Compound  Space group  Functional  Remark  Top optical phonon [cm⁻¹]
tetragonal Ga5P4Sb  I-4m2, tetragonal  MACE-MPA-0 (machine-learned potential)  without LO-TO splitting  348
ScInSb2Te6  R3m  rVV10  without LO-TO splitting  210